Calculations on thortveitite (Sc2Si2O7) (C2/m) with r²SCAN yield an elastic tensor component C$_{46}$ of 15.0 GPa.
With r2SCAN shifted to the HSE06 gap, we obtain for Gd2 O6 Pu1 (Immm) a calculated energy difference ΔE (absorption onset minus band gap) of 0.20 eV, a direct-transition absorption onset at α = 10 × 10⁴ cm⁻¹ of 2.22 eV, an absorption coefficient at 589 nm from direct transitions of 3.0 per μm and a η$_{max}$ of an ideal 0.5 μm thick solar cell (direct transitions only) of 25.4 %.
Calculations on ordered Y$_3$AsTe$_{0.5}$Se$_{1.5}$ (C2/m) with r2SCAN+rVV10 yield a worst-axis resistivity scaling figure of merit ρ$_0$ × λ of 32.6 ×10⁻¹⁶ Ω m².
Calculations on Bi1 Cs1 Ge1 O4 (P2$_1$/m) with r²SCAN yield an E$_{hull}$ of 24 meV per atom, a cohesive energy of 4.28 eV/atom, a volumetric mass density of 5.63 g/cm^3 and a formation enthalpy with spin-orbit coupling of -1.616 eV/atom.
With r2SCAN+rVV10, we obtain for Na1 Rb2 S4 U1 (P2/m) an unsigned on-site spin magnetic moment (U, w/ SOC) of 1.07 Bohr magnetons.
Calculations on C$_6$H$_8$N$_6$ (C2/c) with HSE yield a calculated direct band gap of 4.72 eV and a calculated E$_g$ (with SOC) of 4.60 eV.
With HSE, we obtain for Ba1 Nb4 O6 (P4/mmm) a calculated E$_g$ of 0.00 eV.
Calculations on MnFe2Cl8 (C2/m) with r2SCAN+U+rVV10 yield a cell volume per atom of 25.7 Å³ per atom.